First-principles data

an O vacancy near the interface of amorphous HfO2 on amorphous SiO2 (model 2), 1.2 Å into the amorphous SiO2 from interface 1, total charge 0, reaction: Si-Si + H2 → Si-H + H-Si / r2SCAN+rVV10 (remark: one path at one site in one model; an end point may not be fully relaxed; may include a change elsewhere in the stack; the products have a lower arrangement; not checked against measurements) / energy of the final state relative to the neutral site alone and H2 in the gas 0.32 eV